MnY₂S₄ (Cmc2₁, No. 36), N on the S site (N_S) (site 4 of 4), 1 in 16
functional: DFT (PBEsol)
remark: not the ground state
substitution energy: 1.59 eV

CoPd2Ge7Sb (P1)
functional: PET-OMat-S (machine-learned potential)
remark: doubtful: the cell and its end members may not have kept one structure
energy of mixing from CoPd2Sb8 and CoPd2Ge8 in the P-1 structure: 8.907 meV/atom

SiSn (C2)
functional: HSE06 hybrid DFT
computed widest gap near the Fermi level: 0.388 eV
computed gap between filled and empty levels: 0.388 eV

VZr₆Sb₂ (P31m, No. 157), Si on the Sb site (Si_Sb), 1 in 6
functional: HSE06 hybrid DFT
density of states within about 0.4 eV of the Fermi level: 0.620 states/eV per atom

CaRhN (P4/mmm), C substituting for N, 1 in 8
functional: PBEsol+DMFT
largest lasting moment of a d shell in the paramagnet: 0.107 μB
largest instantaneous moment of a d shell: 1.241 μB

BaSiF₆ (R3̄m, No. 166), (112̄0) facet, 10.8 Å film
functional: DFT-LDA
remark: doubtful: it includes the strain energy of another functional's geometry
surface energy: 0.51 J/m²

MoW₈ (I4/mmm, No. 139), neutral interstitial N (Nᵢ), 27-atom cell
functional: rev-vdW-DF2
density of states within about 0.4 eV of the Fermi level: 0.567 states/eV per atom

ordered MoSe₁.₂₅Te₀.₇₅ (Pm, No. 6), I on the Te site (I_Te) (site 2 of 3), 1 in 6
functional: DFT-LDA
computed widest gap near the Fermi level: 0.519 eV
computed gap between filled and empty levels: 0.000 eV

AgLa₃Mg₂ (P4/mmm, No. 123), Zn on the Ag site (Zn_Ag), 1 in 4
functional: r2SCAN+SOC
substitution energy: -0.03 eV

SnGe₂N₄ (I4̄2d, No. 122), neutral N-site vacancy (V_N), 28-atom cell, from the pure elements
functional: r2SCAN meta-GGA
formation energy: 2.00 eV

ZrTi2In5 (I4/mmm)
functional: HSE06 hybrid DFT
density of states within about 0.4 eV of the Fermi level: 0.383 states/eV per atom

AgBa₂LiP₂ (P6̄m2, No. 187), Pd on the Li site (Pd_Li), 1 in 4
functional: DFT (PBEsol)
remark: doubtful
net spin moment of the cell: 0.313 μB
largest spin moment on one atom: 0.075 μB

NiY₂F₈ (C2/m, No. 12), neutral F-site vacancy (V_F) (next to 1 Ni and 1 Y), 33-atom cell
functional: HSE06 hybrid DFT
computed widest gap near the Fermi level: 2.115 eV
computed gap between filled and empty levels: 2.115 eV
net spin moment of the cell: 5 μB
largest spin moment on one atom: 1.792 μB

Al₃Zn₄AgBa₂ (P4̄m2, No. 115)
functional: v2-sregTM
density of states within about 0.4 eV of the Fermi level: 0.523 states/eV per atom

Ag₄ScY (Cmmm, No. 65), (100) facet, 10.2 Å film
functional: r2SCAN meta-GGA
surface energy: 1.08 J/m²

InAgSiSe₄ (I4̄, No. 82)
functional: TM
remark: doubtful: it includes the strain energy of another functional's geometry
formation energy: -0.40 eV per atom

B11 AgTi
functional: vdW-DF-cx
density of states within about 0.4 eV of the Fermi level: 0.581 states/eV per atom

SnIrHf (F4̄3m, No. 216), (110) facet, 11.1 Å film
functional: HSE06 hybrid DFT
work function: 4.07 eV

WIn₃O₃F₃ (R3, No. 146)
functional: PET-OMat-S (machine-learned potential)
highest zone-centre vibration of the computed cell: 815.6 cm⁻¹

Ga₂ScLa (P4/mmm, No. 123), Sr on the La site (Sr_La), 1 in 8
functional: HSE06 hybrid DFT
remark: doubtful: it includes the strain energy of another functional's geometry
substitution energy: 0.77 eV

Al₆GaSb₇ (R3m, No. 160), neutral Sb-site vacancy (V_Sb) (site 7 of 7), 42-atom cell
functional: sX-LDA
computed gap between filled and empty levels: 0.000 eV

TaAlBa₂O₆ (Fm3̄m, No. 225), neutral interstitial H (Hᵢ), 40-atom cell
functional: DFT (PBEsol)
computed widest gap near the Fermi level: 3.534 eV
computed gap between filled and empty levels: 0.000 eV

NiRuSc₂ (P4/mmm, No. 123), (110) facet, 6.7 Å film
functional: r2SCAN meta-GGA
work function: 4.05 eV

Bi₃Nb₄Sc₄As (Amm2, No. 38)
functional: DFT (PBEsol)
density of states within about 0.4 eV of the Fermi level: 0.718 states/eV per atom
energy of mixing from ScNbBi and ScNbAs in the I4/mmm structure: 33.40 meV/atom